{"formula": "IrZr3Hf3Sb2", "sg": "P31m, trigonal", "case": "Mo_Zr, 1 in every 9 substituted", "xc": "MS-PBEl", "remark": "doubtful: it includes the strain energy of another functional's geometry", "substitution energy [eV]": 1.94}
{"formula": "Sc2SbSe", "sg": "P-6m2, hexagonal", "case": "Sn_Sb, 1 in every 12 substituted", "xc": "DFT-PBEsol", "substitution energy [eV]": 0.86}
{"formula": "Ni4Y2Ge3Si", "sg": "P-4m2, tetragonal", "case": "Pt_Ni (site 2 of 3), 1 in every 16 substituted", "xc": "DFT-HSE06", "remark": "doubtful: it includes the strain energy of another functional's geometry", "substitution energy [eV]": -0.85}
{"formula": "HfPt2S3Se3", "sg": "P3m1", "case": "Te substituting for Se (site 2 of 3), 1 in 12", "xc": "DFT (LDA)", "remark": "doubtful: it includes the strain energy of another functional's geometry", "substitution energy [eV]": 0.84}
{"formula": "Ti3Ga5", "sg": "Pmmm", "case": "Mn substituting for Ti (next to 8 Ga and 4 Ti), 1 in 12", "xc": "DFT-r2SCAN", "substitution energy [eV]": 0.82}
{"formula": "V2Sc2GeSi", "sg": "P4mm, tetragonal", "case": "Ga_Ge, 1 in every 4 substituted", "xc": "r2SCAN+D3(BJ)-ATM", "substitution energy [eV]": 0.95}
{"formula": "AuGa2", "sg": "I4/mmm", "case": "Zn substituting for Ga, under -1% of biaxial strain in the (001) plane, 1 in 16", "xc": "DFT-PBEsol", "substitution energy [eV]": 0.23}
{"formula": "Heusler AlCo2Ti", "case": "Sc_Ti, 1 in every 8 substituted", "xc": "DFT-r2SCAN", "substitution energy [eV]": 0.69}
{"formula": "AgPdRb2F6", "sg": "I4/mmm, tetragonal", "case": "Ba_Rb, 1 in every 6 substituted", "xc": "DFT-r2SCAN", "substitution energy [eV]": -3.15}
{"formula": "HgZnSe2", "sg": "I-42d", "case": "In substituting for Zn, 1 in 8", "xc": "r2SCAN+D3(BJ)", "substitution energy [eV]": 0.87}
{"formula": "GeSiO4", "sg": "Pmmm, orthorhombic", "case": "S_O (next to 3 Ge), 1 in every 32 substituted", "xc": "SevenNet-0 (machine-learned potential)", "substitution energy [eV]": 6.24}
{"formula": "Sn3Ca9O2", "sg": "P-3m1, trigonal", "case": "Mg_Ca (14-fold site), 1 in every 18 substituted", "xc": "SevenNet-0 (machine-learned potential)", "substitution energy [eV]": 1.11}
{"formula": "GaZnAsS", "sg": "R3m, rhombohedral", "case": "In_Ga, 1 in every 13 substituted", "xc": "DFT-HSE06", "remark": "doubtful: it includes the strain energy of another functional's geometry", "substitution energy [eV]": 0.50}
{"formula": "4H-SiC", "sg": "P63mc", "case": "Be substituting for Si (site 1 of 2), 1 in 36", "xc": "SOGGA", "remark": "doubtful: it includes the strain energy of another functional's geometry", "substitution energy [eV]": 3.87}
{"formula": "delta-AuSn", "sg": "P63/mmc", "case": "Mo substituting for Au, 1 in 16", "xc": "DFT-PBEsol", "substitution energy [eV]": 1.76}
{"formula": "Ga2AlBAs4", "sg": "Cm", "case": "C substituting for As (site 1 of 4), 1 in 36", "xc": "DFT-PBEsol", "remark": "doubtful", "substitution energy [eV]": 1.45}
{"formula": "Al10NiMo", "sg": "R-3, rhombohedral", "case": "Fe_Ni, 1 in every 4 substituted", "xc": "DFT-PBEsol", "substitution energy [eV]": -0.31}
{"formula": "In2Pt8P", "sg": "Cmmm, orthorhombic", "case": "Ga_In, 1 in every 6 substituted", "xc": "vdW-DF2", "remark": "doubtful: it includes the strain energy of another functional's geometry", "substitution energy [eV]": 0.02}
{"formula": "Bi4Rh2Mg", "sg": "R-3m, rhombohedral", "case": "Ag_Mg, 1 in every 4 substituted", "xc": "DFT-r2SCAN", "substitution energy [eV]": 1.04}
{"formula": "thiospinel FeLu2S4", "case": "Br_S, 1 in every 16 substituted", "xc": "OFR2", "remark": "doubtful: it includes the strain energy of another functional's geometry", "substitution energy [eV]": -0.10}
{"formula": "Be2SnGeP4", "sg": "I-4", "case": "Si substituting for Ge, 1 in 4", "xc": "PET-MAD-S 1.6 (machine-learned potential)", "substitution energy [eV]": -0.42}
{"formula": "matlockite-type gadolinium oxychloride", "case": "Se_Cl, 1 in every 8 substituted", "xc": "DFT-HSE06", "substitution energy [eV]": 3.11}
{"formula": "FeLaCN", "sg": "P4/nmm, tetragonal", "case": "Mn_Fe, 1 in every 8 substituted", "xc": "r2SCAN+rVV10", "remark": "doubtful: the cells may be in different spin or electronic states, so their differences needn't come from the stated change", "substitution energy [eV]": -2.08}
{"formula": "Ba2LuTaO6", "sg": "Fm-3m", "case": "La substituting for Ba, 1 in 8", "xc": "AM05", "remark": "doubtful: it includes the strain energy of another functional's geometry", "substitution energy [eV]": 0.99}